Relaxed structures from a DFT study of C at the coincidence interface of Ir(111) with O-terminated α-quartz SiO2(0001)

They can include metastable forms and reference structures, such as a clean host or a free molecule. Learned potentials proposed many of the starting structures, and made any amorphous part.

A periodic cell (CIr78O48Si20), relaxed in r2SCAN with the first 25 atoms held:
147
Lattice="9.5154 2.3545 0 -6.7967 7.0634 0 0.8996 0.0481 23.8872" pbc="T T T"
Ir -0.681 1.996 0.01
Ir 1.991 2.03 0.013
Ir 4.711 2.02 0.024
Ir 7.373 2.006 0.012
Ir -2.09 4.313 0.049
Ir -0.788 6.667 0.036
Ir 4.712 6.738 0.035
Ir 0.621 4.396 0.058
Si 3.661 5.939 20.969
Si 1.976 1.242 21.064
Si 6.921 3.018 21.11
Si -1.114 5.531 21.125
O 3.867 4.544 21.793
O -5.101 6.904 21.824
O 6.925 4.425 21.892
O 2.847 6.952 21.947
O -1.066 4.178 21.991
O 1.692 2.418 22.22
O -1.355 6.789 22.16
O 6.952 1.861 22.285
Ir 4.201 4.455 23.779
Ir -5.232 6.776 23.821
Ir 6.935 4.45 23.862
Ir -2.529 6.747 23.866
Ir 2.864 6.812 23.873
Ir 3.357 1.249 2.132
Ir 4.712 3.604 2.123
Ir 7.452 3.603 2.114
Ir -4.793 5.961 2.128
Ir 0.647 5.963 2.128
Ir 2.015 8.314 2.117
Ir 0.658 1.224 2.194
Ir -0.707 3.581 2.197
Ir 2.032 3.603 2.183
Ir -2.079 5.93 2.205
Ir 6.075 5.937 2.17
Ir 3.354 5.955 2.152
Ir -0.709 8.3 2.225
Ir -2.048 2.791 4.361
Ir 0.682 2.793 4.393
Ir 3.4 2.793 4.364
Ir 6.117 2.792 4.388
Ir 8.834 2.797 4.371
Ir -0.687 5.144 4.375
Ir 4.753 5.139 4.384
Ir -3.402 5.152 4.388
Ir 2.042 5.15 4.376
Ir -4.762 7.493 4.375
Ir -2.033 7.507 4.402
Ir 0.68 7.502 4.374
Ir 3.396 7.492 4.398
Ir -0.66 2.002 6.624
Ir 2.064 2.014 6.606
Ir 4.781 2 6.609
Ir 7.493 2.013 6.609
Ir -2.013 4.35 6.617
Ir 0.697 4.363 6.604
Ir 3.428 4.356 6.617
Ir 6.14 4.366 6.592
Ir -6.102 6.697 6.578
Ir -3.38 6.717 6.588
Ir -0.646 6.722 6.612
Ir 2.052 6.709 6.608
Ir 4.79 6.714 6.589
Ir 0.724 1.198 8.782
Ir 3.468 1.228 8.821
Ir -0.636 3.567 8.813
Ir 2.102 3.572 8.787
Ir 4.82 3.584 8.828
Ir 7.54 3.567 8.832
Ir -4.7 5.928 8.755
Ir -2.002 5.94 8.83
Ir 0.728 5.926 8.797
Ir 3.501 5.935 8.797
Ir 6.21 5.921 8.872
Ir 2.088 8.247 8.86
Ir -0.616 8.251 8.876
Ir 2.1 0.473 10.907
Ir 0.792 2.792 11.005
Ir 3.489 2.808 10.973
Ir 6.211 2.786 10.954
Ir 8.939 2.766 10.951
Ir -0.612 5.115 11.036
Ir 4.885 5.128 11.026
Ir -3.324 5.177 10.983
Ir 2.148 5.16 10.957
Ir -1.96 7.508 11.036
Ir 3.519 7.485 10.966
Ir -1.905 2.735 11.132
Ir 0.747 7.471 11.086
C 0.828 4.331 12.27
O -4.672 5.436 12.652
O 9.262 2.555 12.848
O 3.349 2.879 12.916
O 5.227 5.236 12.971
O -2.055 7.685 12.987
O -1.488 2.548 13.125
O 0.759 7.219 13.086
O 1.085 4.536 13.51
Si 4.241 1.908 13.847
Si 5.007 6.604 13.805
Si -0.665 1.373 13.896
Si 0.486 6.03 14.111
O -1.023 5.56 14.368
O 5.458 2.772 14.471
O 0.733 1.828 14.597
O 3.613 6.371 14.56
O -3.421 4.765 14.891
O 3.328 1.361 15.057
O 8.01 2.993 15.067
O 1.255 6.193 15.51
Si 1.834 1.286 15.646
Si -1.961 5.018 15.556
Si 6.542 2.737 15.663
Si 2.82 5.989 15.893
O -5.201 6.814 16.098
O -1.548 3.584 16.198
O -0.374 8.345 16.33
O 3.011 4.461 16.385
O 6.329 3.902 16.779
O -1.785 6.113 16.751
O 1.771 2.192 16.981
O 3.308 6.952 17.075
Si 7.253 5.091 17.389
Si -0.867 7.279 17.431
Si 3.865 8.412 17.452
Si 2.41 3.537 17.583
O 2.652 9.238 18.097
O 6.283 6.047 18.241
O 0.477 6.778 18.187
O 1.216 4.312 18.347
O -1.109 2.198 18.369
O -4.455 5.947 18.546
O -1.833 8.002 18.486
O 3.602 3.19 18.606
Si 9.174 3.368 19.125
Si 1.209 5.711 19.155
Si -3.578 4.827 19.33
Si 4.423 2.097 19.449
O 2.748 5.933 19.618
O 1.019 1.549 19.806
O -2.234 5.479 19.958
O 5.66 2.845 20.147
O 8.264 2.755 20.293
O 0.351 5.692 20.508
O 5.107 6.528 20.548
O 3.499 1.407 20.578

A periodic cell (CIr77O48Si20), relaxed in r2SCAN with the first 25 atoms held:
146
Lattice="9.5154 2.3545 0 -6.7967 7.0634 0 0.8996 0.0481 23.8872" pbc="T T T"
Ir -0.681 1.996 0.01
Ir 1.991 2.03 0.013
Ir 4.711 2.02 0.024
Ir 7.373 2.006 0.012
Ir -2.09 4.313 0.049
Ir -0.788 6.667 0.036
Ir 4.712 6.738 0.035
Ir 0.621 4.396 0.058
Si 3.661 5.939 20.969
Si 1.976 1.242 21.064
Si 6.921 3.018 21.11
Si -1.114 5.531 21.125
O 3.867 4.544 21.793
O -5.101 6.904 21.824
O 6.925 4.425 21.892
O 2.847 6.952 21.947
O -1.066 4.178 21.991
O 1.692 2.418 22.22
O -1.355 6.789 22.16
O 6.952 1.861 22.285
Ir 4.201 4.455 23.779
Ir -5.232 6.776 23.821
Ir 6.935 4.45 23.862
Ir -2.529 6.747 23.866
Ir 2.864 6.812 23.873
Ir 3.359 1.249 2.138
Ir 4.712 3.606 2.123
Ir 7.45 3.604 2.113
Ir -4.796 5.966 2.131
Ir 0.646 5.964 2.128
Ir 2.014 8.317 2.116
Ir 0.658 1.225 2.195
Ir -0.708 3.582 2.197
Ir 2.032 3.607 2.183
Ir -2.086 5.928 2.212
Ir 6.071 5.939 2.172
Ir 3.353 5.959 2.152
Ir -0.711 8.301 2.226
Ir -2.052 2.795 4.362
Ir 0.677 2.799 4.391
Ir 3.396 2.797 4.364
Ir 6.113 2.795 4.389
Ir 8.829 2.8 4.371
Ir -3.415 5.15 4.4
Ir -0.689 5.146 4.372
Ir 4.748 5.142 4.385
Ir 2.039 5.153 4.385
Ir -4.766 7.504 4.387
Ir -2.027 7.504 4.414
Ir 0.679 7.503 4.372
Ir 3.39 7.493 4.399
Ir -0.666 2.005 6.625
Ir 2.057 2.011 6.601
Ir 4.769 2.008 6.609
Ir 7.485 2.013 6.609
Ir -2.02 4.354 6.617
Ir 0.696 4.371 6.609
Ir 3.415 4.365 6.623
Ir 6.128 4.367 6.593
Ir -6.112 6.69 6.576
Ir -3.398 6.717 6.59
Ir -0.658 6.729 6.608
Ir 2.047 6.706 6.619
Ir 4.773 6.707 6.61
Ir 0.717 1.201 8.774
Ir 3.456 1.234 8.819
Ir -0.632 3.586 8.802
Ir 2.084 3.598 8.821
Ir 4.787 3.595 8.84
Ir 7.532 3.571 8.826
Ir -4.719 5.927 8.758
Ir -2.014 5.945 8.82
Ir 0.741 5.917 8.838
Ir 3.438 5.895 8.908
Ir 6.196 5.921 8.867
Ir 2.087 8.224 8.863
Ir -0.623 8.252 8.865
Ir 2.089 0.499 10.907
Ir 3.473 2.812 10.949
Ir 8.937 2.765 10.946
Ir 0.795 2.831 10.958
Ir 6.215 2.78 10.95
Ir -0.607 5.147 11.008
Ir 4.926 5.128 11.006
Ir -3.336 5.183 10.967
Ir -1.962 7.513 11.028
Ir 0.759 7.481 11.032
Ir 3.534 7.527 10.957
Ir -1.896 2.749 11.108
C 0.745 4.326 12.164
O -4.678 5.448 12.639
O 9.301 2.585 12.839
O 3.39 2.909 12.879
O 5.251 5.247 12.932
O 0.845 7.274 13.014
O -2.019 7.699 12.992
O -1.469 2.574 13.107
O 1.325 4.678 13.225
Si 4.265 1.932 13.827
Si 5.082 6.62 13.777
Si -0.641 1.406 13.878
Si 0.616 6.05 14.005
O -0.848 5.463 14.288
O 5.475 2.797 14.467
O 0.753 1.874 14.584
O 3.744 6.36 14.607
O -3.295 4.803 14.788
O 3.337 1.396 15.031
O 8.033 3.028 15.046
O 1.351 6.199 15.419
Si -1.844 5.024 15.479
Si 1.849 1.311 15.63
Si 6.569 2.78 15.65
Si 2.888 6 15.9
O -5.182 6.836 16.082
O -1.49 3.607 16.189
O -0.313 8.396 16.338
O 3.045 4.479 16.413
O -1.705 6.158 16.637
O 6.35 3.956 16.751
O 1.786 2.208 16.969
O 3.31 6.99 17.084
Si 7.273 5.138 17.375
Si -0.827 7.303 17.397
Si 3.872 8.452 17.446
Si 2.426 3.543 17.591
O 9.452 2.227 18.07
O 6.291 6.107 18.197
O 0.502 6.774 18.158
O -1.121 2.237 18.389
O 1.223 4.308 18.35
O -1.821 7.99 18.458
O 3.613 3.178 18.611
O -4.459 5.986 18.553
Si 9.169 3.397 19.125
Si 1.212 5.713 19.148
Si -3.584 4.851 19.321
Si 4.431 2.073 19.44
O 2.748 5.931 19.617
O 1.016 1.565 19.811
O -2.24 5.488 19.961
O 5.665 2.822 20.145
O 8.263 2.763 20.284
O 0.343 5.704 20.492
O 5.104 6.524 20.524
O 3.498 1.385 20.564

A periodic cell (CIr78O48Si20), relaxed in r2SCAN with the first 25 atoms held:
147
Lattice="9.5154 2.3545 0 -6.7967 7.0634 0 0.8996 0.0481 23.8872" pbc="T T T"
Ir -0.681 1.996 0.01
Ir 1.991 2.03 0.013
Ir 4.711 2.02 0.024
Ir 7.373 2.006 0.012
Ir -2.09 4.313 0.049
Ir -0.788 6.667 0.036
Ir 4.712 6.738 0.035
Ir 0.621 4.396 0.058
Si 3.661 5.939 20.969
Si 1.976 1.242 21.064
Si 6.921 3.018 21.11
Si -1.114 5.531 21.125
O 3.867 4.544 21.793
O -5.101 6.904 21.824
O 6.925 4.425 21.892
O 2.847 6.952 21.947
O -1.066 4.178 21.991
O 1.692 2.418 22.22
O -1.355 6.789 22.16
O 6.952 1.861 22.285
Ir 4.201 4.455 23.779
Ir -5.232 6.776 23.821
Ir 6.935 4.45 23.862
Ir -2.529 6.747 23.866
Ir 2.864 6.812 23.873
Ir 3.32 1.257 2.135
Ir 4.671 3.615 2.116
Ir 7.407 3.607 2.118
Ir -4.828 5.967 2.132
Ir 0.61 5.971 2.128
Ir 1.972 8.321 2.116
Ir 0.612 1.233 2.19
Ir -0.749 3.59 2.201
Ir 1.99 3.607 2.181
Ir -2.121 5.938 2.207
Ir 6.026 5.944 2.173
Ir 3.313 5.96 2.159
Ir -0.758 8.307 2.23
Ir 1.937 0.447 4.371
Ir -2.137 2.808 4.362
Ir 0.593 2.805 4.397
Ir 3.305 2.804 4.368
Ir 6.023 2.806 4.39
Ir 8.743 2.814 4.363
Ir -3.499 5.175 4.392
Ir -0.784 5.157 4.384
Ir 1.95 5.167 4.377
Ir 4.656 5.158 4.389
Ir -2.135 7.525 4.414
Ir 0.59 7.516 4.375
Ir 3.303 7.511 4.394
Ir -0.797 2.034 6.626
Ir 1.93 2.031 6.622
Ir 4.644 2.043 6.611
Ir 7.357 2.044 6.613
Ir -2.145 4.379 6.609
Ir 0.572 4.389 6.594
Ir 3.293 4.385 6.618
Ir 5.994 4.388 6.584
Ir -3.503 6.745 6.611
Ir 1.922 6.733 6.608
Ir 4.649 6.734 6.62
Ir -0.787 6.754 6.602
Ir 3.283 9.089 6.586
Ir 0.547 1.248 8.785
Ir -0.82 3.59 8.84
Ir 1.919 3.562 8.827
Ir 4.607 3.599 8.835
Ir 7.349 3.614 8.819
Ir -4.892 5.958 8.778
Ir -2.177 5.975 8.834
Ir 0.538 5.971 8.769
Ir 5.996 5.984 8.804
Ir 1.886 8.292 8.788
Ir 3.254 1.228 8.895
Ir 3.289 5.955 8.851
Ir -0.82 8.294 8.864
Ir 6.01 2.822 10.947
Ir 8.663 2.795 10.932
Ir 1.751 5.076 10.917
Ir 1.812 0.482 10.969
Ir 3.269 2.798 11.041
Ir -2.227 2.87 11.029
Ir -0.843 5.175 10.959
Ir -3.566 5.257 10.964
Ir 3.21 7.492 11.007
Ir 0.468 2.825 11.053
Ir 4.677 5.156 11.138
Ir -2.155 7.54 11.062
Ir 0.513 7.508 11.068
C 3.083 5.8 12.166
O 9.82 2.411 12.593
O 6.126 5.286 12.842
O -4.101 5.464 12.868
O 0.023 2.661 13.004
O 3.401 2.86 13.008
O -2.075 7.655 13.027
O 0.755 7.445 13.087
O 2.706 5.597 13.382
Si 0.085 1.232 13.754
Si 5.921 6.625 13.828
Si 4.467 1.97 13.855
Si 1.354 6.383 14.099
O 5.811 2.825 14.208
O -2.229 4.782 14.497
O 1.415 1.142 14.609
O 0.342 5.247 14.629
O 8.333 3.217 14.668
O 4.822 6.282 14.958
O 3.881 1.596 15.319
O 2.214 6.962 15.33
Si 6.901 3.024 15.394
Si -1.021 5.114 15.506
Si 2.401 1.272 15.846
Si 3.544 6.229 15.944
O 6.667 4.341 16.328
O 6.843 1.748 16.382
O 3.22 4.705 16.375
O -1.178 6.474 16.368
O -0.997 3.869 16.528
O -4.412 6.918 16.599
O 1.904 2.446 16.827
O 3.811 7.089 17.257
Si -0.559 7.638 17.315
Si -2.076 2.989 17.35
Si 2.529 3.765 17.509
Si 4.159 8.582 17.7
O 9.617 2.368 17.983
O 6.346 6.258 18.123
O 1.286 4.525 18.209
O 0.672 7.069 18.21
O -1.741 8.168 18.293
O -1.238 2.208 18.474
O 3.643 3.314 18.589
O -4.482 6.082 19.037
Si 9.154 3.402 19.135
Si 1.243 5.862 19.12
Si 4.434 2.146 19.374
Si -3.554 4.814 19.415
O 2.776 6.008 19.618
O 0.954 1.616 19.869
O -2.201 5.463 19.969
O 8.239 2.683 20.245
O 5.645 2.841 20.166
O 3.468 1.407 20.447
O 0.324 5.733 20.43
O 5.177 6.358 20.559

A periodic cell (CIr78O48Si20), relaxed in r2SCAN with the first 25 atoms held:
147
Lattice="9.5154 2.3545 0 -6.7967 7.0634 0 0.8996 0.0481 23.8872" pbc="T T T"
Ir -0.681 1.996 0.01
Ir 1.991 2.03 0.013
Ir 4.711 2.02 0.024
Ir 7.373 2.006 0.012
Ir -2.09 4.313 0.049
Ir -0.788 6.667 0.036
Ir 4.712 6.738 0.035
Ir 0.621 4.396 0.058
Si 3.661 5.939 20.969
Si 1.976 1.242 21.064
Si 6.921 3.018 21.11
Si -1.114 5.531 21.125
O 3.867 4.544 21.793
O -5.101 6.904 21.824
O 6.925 4.425 21.892
O 2.847 6.952 21.947
O -1.066 4.178 21.991
O 1.692 2.418 22.22
O -1.355 6.789 22.16
O 6.952 1.861 22.285
Ir 4.201 4.455 23.779
Ir -5.232 6.776 23.821
Ir 6.935 4.45 23.862
Ir -2.529 6.747 23.866
Ir 2.864 6.812 23.873
Ir 3.336 1.253 2.132
Ir 4.684 3.611 2.113
Ir 7.426 3.608 2.112
Ir -4.816 5.97 2.129
Ir 0.627 5.973 2.122
Ir 3.329 5.956 2.144
Ir 1.992 8.317 2.11
Ir 0.628 1.233 2.186
Ir -0.733 3.588 2.192
Ir 2.006 3.608 2.178
Ir -2.107 5.929 2.2
Ir 6.047 5.941 2.165
Ir -0.741 8.306 2.218
Ir -2.105 2.804 4.355
Ir 0.627 2.804 4.382
Ir 3.343 2.802 4.36
Ir 6.056 2.802 4.374
Ir 8.777 2.806 4.356
Ir -3.462 5.172 4.372
Ir -0.74 5.159 4.364
Ir 1.985 5.163 4.373
Ir 4.693 5.152 4.368
Ir -4.822 7.509 4.364
Ir -2.091 7.518 4.396
Ir 0.622 7.516 4.367
Ir 3.337 7.505 4.384
Ir -0.738 2.021 6.602
Ir 1.981 2.025 6.592
Ir 4.693 2.025 6.609
Ir 7.417 2.016 6.586
Ir -2.102 4.37 6.591
Ir 0.623 4.386 6.574
Ir 3.336 4.375 6.606
Ir 6.049 4.379 6.57
Ir -6.177 6.733 6.582
Ir -3.454 6.729 6.601
Ir -0.733 6.739 6.588
Ir 1.978 6.726 6.598
Ir 4.693 6.736 6.573
Ir 0.613 1.239 8.776
Ir 3.352 1.244 8.829
Ir -0.743 3.598 8.756
Ir 1.988 3.596 8.826
Ir 4.699 3.581 8.782
Ir 7.423 3.589 8.785
Ir -4.823 5.945 8.756
Ir 3.317 5.933 8.815
Ir -2.106 5.954 8.823
Ir 0.616 5.953 8.817
Ir 6.057 5.958 8.773
Ir 1.958 8.29 8.817
Ir -0.741 8.28 8.85
Ir 1.96 0.482 10.909
Ir 0.615 2.819 10.919
Ir 6.077 2.848 10.929
Ir 8.796 2.804 10.936
Ir -0.751 5.143 10.925
Ir 4.723 5.148 10.911
Ir -3.484 5.176 10.946
Ir 3.361 7.518 10.921
Ir -2.1 2.822 11.047
Ir 3.362 2.826 11.012
Ir 1.984 5.154 11.007
Ir -2.09 7.532 11.033
Ir 0.619 7.507 11.025
O 9.325 2.484 12.826
O -4.304 5.246 12.802
C -1.943 2.877 12.948
O 3.529 2.912 12.977
O 1.842 5.079 12.966
O 0.646 7.439 12.994
O -2.084 7.628 13.005
O -0.792 2.636 13.523
O 6.614 5.463 13.778
Si 4.465 1.927 13.857
Si 0.972 6.111 13.862
Si -0.215 1.157 14.041
Si 5.655 6.803 14.111
O 5.818 2.737 14.316
O -0.363 5.371 14.434
O 1.251 1.537 14.517
O 4.42 6.124 14.833
O -2.913 5.332 15.042
O 8.331 2.997 15.198
O 1.836 6.519 15.172
O 3.746 1.511 15.261
Si 6.775 2.84 15.621
Si -1.415 5.162 15.635
Si 2.238 1.277 15.763
Si 3.201 6.046 15.878
O -1.308 3.68 16.277
O -4.821 6.842 16.281
O 3.097 4.532 16.412
O -0.146 8.547 16.439
O 6.448 4.098 16.595
O -1.248 6.208 16.826
O 1.854 2.286 16.957
O 3.496 7.031 17.106
Si 7.331 5.22 17.371
Si -0.62 7.497 17.537
Si 3.986 8.49 17.547
Si 2.437 3.646 17.592
O 9.519 2.295 18.019
O 6.303 6.176 18.162
O 1.203 4.461 18.254
O -1.161 2.243 18.44
O 0.696 7.067 18.364
O -1.787 8.11 18.454
O 3.568 3.266 18.672
O -4.474 6.027 18.762
Si 9.165 3.399 19.129
Si 1.25 5.793 19.178
Si -3.567 4.836 19.373
Si 4.412 2.148 19.462
O 2.796 5.924 19.609
O 0.996 1.585 19.83
O -2.215 5.488 19.959
O 5.643 2.887 20.168
O 8.244 2.721 20.255
O 0.354 5.675 20.496
O 3.493 1.397 20.552
O 5.144 6.462 20.56

A slab (CIr78O48Si20), relaxed in r2SCAN with the first 25 atoms held:
147
Lattice="9.5154 2.3545 0 -6.7967 7.0634 0 0 0 35.48" pbc="T T F"
Si 3.661 5.939 15.06
Si 1.976 1.242 15.155
Si 6.921 3.018 15.202
Si -1.114 5.531 15.216
O 3.867 4.544 15.885
O -5.101 6.904 15.916
O 6.925 4.425 15.984
O 2.847 6.952 16.038
O -1.066 4.178 16.082
O 1.692 2.418 16.311
O -1.355 6.789 16.251
O 6.952 1.861 16.377
Ir 4.201 4.455 17.87
Ir -5.232 6.776 17.913
Ir 0.219 2.044 17.989
Ir 2.89 2.078 17.992
Ir 5.61 2.068 18.002
Ir 8.272 2.054 17.991
Ir -3.903 4.432 18.013
Ir -1.19 4.361 18.028
Ir 1.52 4.444 18.036
Ir 6.935 4.45 17.953
Ir -2.529 6.747 17.958
Ir 0.112 6.715 18.015
Ir 2.864 6.812 17.964
O -1.039 1.634 6.498
O 3.727 2.915 6.499
O -4.23 4.861 6.525
O 0.683 6.341 6.506
O -1.4 2.83 7.512
O -4.854 6.008 7.457
O 0.128 7.46 7.52
O 3.144 3.934 7.602
Si -0.588 1.526 8.05
Si 4.14 2.727 8.053
Si -3.879 4.879 8.106
Si 0.963 6.186 8.092
O 0.941 1.609 8.489
O 5.607 3.059 8.577
O -2.447 5.327 8.645
O 2.395 6.425 8.742
O 3.525 1.545 8.96
O 0.173 5.121 9.005
O 8.184 2.908 9.089
O 4.989 6.156 9.124
Si 2.059 1.341 9.616
Si 6.704 2.781 9.724
Si -1.278 5.022 9.71
Si 3.527 6.043 9.82
O -4.832 6.916 10.245
O -1.458 3.534 10.306
O -0.257 8.361 10.316
O 3.299 4.564 10.436
O 1.865 2.393 10.827
O 6.531 3.852 10.93
O -1.367 6.075 10.932
O 3.449 7.106 11.031
Si -2.21 2.787 11.528
Si -5.528 6.185 11.52
Si -0.685 7.407 11.542
Si 2.509 3.679 11.554
O -6.774 7.062 12.05
O 1.282 4.502 12.215
O -3.247 3.76 12.28
O 0.667 7.041 12.354
O -1.779 8.107 12.486
O -1.096 2.328 12.593
O 3.566 3.22 12.681
O -4.461 6.011 12.725
Si -0.341 1.056 13.212
Si 1.255 5.794 13.2
Si -3.582 4.847 13.436
Si 4.417 2.133 13.512
O 2.784 5.937 13.696
O 1.01 1.568 13.915
O -2.246 5.497 14.062
O 8.233 2.719 14.317
O 5.638 2.867 14.254
O 0.323 5.648 14.5
O 3.489 1.397 14.611
O 5.119 6.504 14.637
Ir -1.188 1.298 20.097
Ir 4.237 1.305 20.116
Ir 5.591 3.655 20.11
Ir -3.916 6.013 20.12
Ir 1.523 6.015 20.111
Ir 4.23 6.008 20.135
Ir 2.887 8.369 20.098
Ir 1.53 1.279 20.174
Ir -2.567 3.632 20.155
Ir 0.165 3.639 20.182
Ir 2.903 3.655 20.163
Ir -1.208 5.987 20.192
Ir 0.158 8.354 20.215
Ir -1.203 2.849 22.347
Ir 0.168 0.497 22.359
Ir 1.527 2.85 22.383
Ir 4.236 2.856 22.36
Ir 6.959 2.855 22.386
Ir -2.564 5.212 22.375
Ir 0.154 5.198 22.37
Ir 2.888 5.21 22.361
Ir 5.595 5.203 22.375
Ir -3.921 7.552 22.356
Ir -1.2 7.563 22.396
Ir 1.527 7.551 22.361
Ir 4.24 7.552 22.384
Ir 0.162 2.067 24.598
Ir 2.88 2.068 24.604
Ir 5.596 2.056 24.591
Ir 8.307 2.079 24.583
Ir -3.919 4.42 24.605
Ir -1.2 4.421 24.607
Ir 1.52 4.42 24.598
Ir 4.241 4.418 24.607
Ir 6.955 4.421 24.602
Ir -5.28 6.774 24.6
Ir -2.56 6.772 24.607
Ir 0.175 6.782 24.583
Ir 2.88 6.779 24.601
Ir -1.205 1.286 26.799
Ir 1.518 1.276 26.807
Ir 4.241 1.276 26.797
Ir -2.57 3.648 26.807
Ir 0.156 3.643 26.801
Ir 2.887 3.639 26.809
Ir 5.6 3.645 26.807
Ir -3.921 5.98 26.812
Ir -1.202 5.993 26.807
Ir 1.525 6 26.791
Ir 4.247 5.997 26.821
Ir 0.162 8.347 26.812
Ir 2.883 8.344 26.801
Ir 0.159 0.489 28.971
Ir -1.144 2.823 28.969
Ir 1.52 2.857 28.98
Ir 4.249 2.854 28.972
Ir 6.958 2.858 28.975
Ir 0.155 5.21 28.972
Ir 2.826 5.172 28.973
Ir -3.92 7.624 28.972
Ir -1.203 7.561 28.973
Ir 1.523 7.559 28.97
Ir 5.616 5.113 29.108
Ir -2.482 5.271 29.108
Ir 4.147 7.595 29.108
C -3.914 4.425 30.066

A slab (CIr78O48Si20), relaxed in r2SCAN with the first 25 atoms held:
147
Lattice="9.5154 2.3545 0 -6.7967 7.0634 0 0 0 35.48" pbc="T T F"
Si 3.661 5.939 15.06
Si 1.976 1.242 15.155
Si 6.921 3.018 15.202
Si -1.114 5.531 15.216
O 3.867 4.544 15.885
O -5.101 6.904 15.916
O 6.925 4.425 15.984
O 2.847 6.952 16.038
O -1.066 4.178 16.082
O 1.692 2.418 16.311
O -1.355 6.789 16.251
O 6.952 1.861 16.377
Ir 4.201 4.455 17.87
Ir -5.232 6.776 17.913
Ir 0.219 2.044 17.989
Ir 2.89 2.078 17.992
Ir 5.61 2.068 18.002
Ir 8.272 2.054 17.991
Ir -3.903 4.432 18.013
Ir -1.19 4.361 18.028
Ir 1.52 4.444 18.036
Ir 6.935 4.45 17.953
Ir -2.529 6.747 17.958
Ir 0.112 6.715 18.015
Ir 2.864 6.812 17.964
O -1.041 1.636 6.497
O 3.725 2.918 6.498
O -4.235 4.869 6.526
O 0.68 6.345 6.506
O -1.402 2.831 7.513
O -4.858 6.014 7.463
O 0.125 7.463 7.522
O 3.142 3.936 7.602
Si -0.59 1.526 8.048
Si 4.139 2.728 8.051
Si -3.882 4.883 8.107
Si 0.961 6.188 8.092
O 0.939 1.609 8.488
O 5.605 3.06 8.575
O -2.448 5.328 8.645
O 2.394 6.426 8.741
O 3.523 1.545 8.957
O 0.172 5.123 9.005
O 8.182 2.906 9.086
O 4.987 6.157 9.123
Si 2.057 1.342 9.614
Si 6.703 2.781 9.722
Si -1.279 5.022 9.709
Si 3.525 6.044 9.82
O -4.832 6.918 10.245
O -1.458 3.534 10.306
O -0.259 8.361 10.315
O 3.299 4.566 10.436
O 1.864 2.395 10.825
O 6.531 3.852 10.928
O -1.368 6.075 10.933
O 3.448 7.107 11.03
Si -2.211 2.787 11.528
Si -5.529 6.186 11.52
Si -0.686 7.407 11.541
Si 2.509 3.68 11.553
O -6.774 7.064 12.049
O 1.282 4.503 12.215
O -3.248 3.76 12.279
O 0.667 7.041 12.353
O -1.779 8.107 12.485
O -1.098 2.328 12.593
O 3.566 3.221 12.681
O -4.461 6.011 12.725
Si -0.342 1.057 13.212
Si 1.254 5.795 13.199
Si -3.583 4.846 13.436
Si 4.416 2.133 13.511
O 2.784 5.937 13.696
O 1.009 1.569 13.916
O -2.246 5.496 14.062
O 8.233 2.719 14.317
O 5.637 2.867 14.254
O 0.323 5.649 14.499
O 3.489 1.397 14.611
O 5.119 6.504 14.637
Ir -1.186 1.298 20.097
Ir 4.238 1.304 20.116
Ir 5.589 3.658 20.107
Ir -3.913 6.014 20.117
Ir 1.527 6.019 20.112
Ir 4.229 6.007 20.137
Ir 2.896 8.367 20.097
Ir 1.533 1.28 20.174
Ir -2.565 3.629 20.153
Ir 0.167 3.637 20.18
Ir 2.904 3.656 20.163
Ir -1.206 5.981 20.189
Ir 0.161 8.353 20.214
Ir 0.167 0.497 22.351
Ir -1.199 2.848 22.355
Ir 1.53 2.848 22.379
Ir 4.244 2.849 22.354
Ir 6.962 2.851 22.38
Ir -2.557 5.211 22.371
Ir 0.162 5.202 22.361
Ir 2.886 5.205 22.374
Ir 5.6 5.199 22.371
Ir -3.916 7.553 22.358
Ir -1.19 7.562 22.392
Ir 1.528 7.564 22.366
Ir 4.248 7.55 22.391
Ir 0.169 2.065 24.598
Ir 2.886 2.068 24.602
Ir 5.606 2.068 24.605
Ir 8.323 2.06 24.591
Ir -3.92 4.424 24.595
Ir -1.193 4.416 24.601
Ir 1.537 4.425 24.59
Ir 4.249 4.418 24.602
Ir 6.965 4.42 24.598
Ir -5.273 6.776 24.595
Ir -2.554 6.772 24.6
Ir 0.168 6.771 24.601
Ir 2.887 6.774 24.605
Ir -1.192 1.305 26.803
Ir 1.513 1.291 26.806
Ir 4.247 1.28 26.792
Ir -2.531 3.628 26.807
Ir 0.149 3.622 26.802
Ir 2.883 3.638 26.809
Ir 5.62 3.646 26.802
Ir -3.912 5.984 26.808
Ir -1.189 5.973 26.803
Ir 1.524 5.989 26.795
Ir 4.251 5.988 26.821
Ir 0.174 8.349 26.819
Ir 2.885 8.356 26.8
Ir 0.182 0.498 28.973
Ir 4.239 2.85 28.968
Ir 6.954 2.849 28.975
Ir 1.537 2.852 28.976
Ir -2.55 5.223 28.972
Ir 0.168 5.215 28.972
Ir 2.891 5.205 28.973
Ir 5.602 5.197 28.976
Ir -3.905 7.554 28.97
Ir -1.187 7.564 28.971
Ir 1.529 7.554 28.971
Ir 4.24 7.567 28.975
Ir -1.19 2.852 29.486
C -1.193 2.855 31.18
